Calculated properties

## monoclinic LaGa2Al3 (C2/m)
r2SCAN results
average Bader volume per La atom: 23.9 Å³
average Bader volume per Ga atom: 25.9 Å³
average Bader volume per Al atom: 14.9 Å³

## triclinic C4H7N5O (P-1)
r2SCAN+rVV10 results
K/G: 2.07
vl: 4.51 km s⁻¹
transverse acoustic velocity: 2.44 km s⁻¹
average speed of sound: 2.72 km s⁻¹
Debye temperature θD: 400 K
κ_min: 1.3 W/mK